Simulation summary

Within BLYP, V substituting for Zn in rock-salt ZnO (Fm-3m) (6.25% V) is found to have a total spin magnetic moment of the cell of 2.926 μB and a maximum atom-resolved spin moment of 2.562 μB.
Within GGA-PBEsol, Hg_Al (site 2 of 3) in ScIn₂Al₃N₆ (Cm) (substitution level 1/9) (remark: doubtful: the moment doesn't fit the electron count, so bands are partly filled on this k-mesh) is found to have a total spin magnetic moment of the cell of 0.889 μB and a maximum atom-resolved spin moment of 0.170 μB.
Within TASK, P_O (next to 5 Li and 1 U) in Li₄UO₅ (I4/m) (substitution level 1/20) is found to have a total spin magnetic moment of the cell of 1.003 μB and a maximum atom-resolved spin moment of 0.402 μB.
Within GGA-PBEsol, V_Ge× (6-fold site) in HfGe₄SiN₈ (R3m) (supercell size: 28 atoms) (remark: doubtful: the moment doesn't fit the electron count, so bands are partly filled on this k-mesh) is found to have a total spin magnetic moment of the cell of 1.486 μB and a maximum atom-resolved spin moment of 0.448 μB.
Within HSE, Re substituting for Mn in MnAgIn2Te4 (I-42m) (1 in 4) is found to have a total spin magnetic moment of the cell of 15.01 μB and a maximum atom-resolved spin moment of 4.601 μB.
In_Sr (5-fold site) in Sr₃Sn₂O₇ (Cmcm) (substitution level 1/6) was studied in r2SCAN+D3(BJ)-ATM (remark: doubtful), where its total spin magnetic moment of the cell equals 0.375 μB and its maximum atom-resolved spin moment equals 0.128 μB.
Co_W in alpha-tungstic oxide (P4/ncc) (substitution level 1/8) was studied in GGA-PBEsol, where its total spin magnetic moment of the cell equals 3 μB and its maximum atom-resolved spin moment equals 1.103 μB.
Within GGA-PBEsol, Fe_Mg× in MgFeAlO₄ (Imma) (supercell size: 28 atoms) is found to have a total spin magnetic moment of the cell of 0.000 μB and a maximum atom-resolved spin moment of 3.858 μB.
Pb_Ag in silver(I) tricyanomethanide (Ima2) (substitution level 1/4) was studied in MVS, where its total spin magnetic moment of the cell equals 0.999 μB and its maximum atom-resolved spin moment equals 0.313 μB.
Fe_Si in HP3-silicon(IV) sulfide (doped with 12.5% iron) was studied in GGA-PBEsol, where its total spin magnetic moment of the cell equals 4 μB and its maximum atom-resolved spin moment equals 2.747 μB.
Cd substituting for Zn in ZnMn3O7 (R-3) (1 in 4) was studied in r²SCAN (remark: not the ground state), where its total spin magnetic moment of the cell equals 36 μB and its maximum atom-resolved spin moment equals 2.648 μB.
Within LDA, Si_Ga (site 3 of 8) in ordered GaSe₀.₆₂₅S₀.₃₇₅ (P3m1) (doped with 12.5% silicon) (remark: doubtful) is found to have a total spin magnetic moment of the cell of 0.225 μB and a maximum atom-resolved spin moment of 0.084 μB.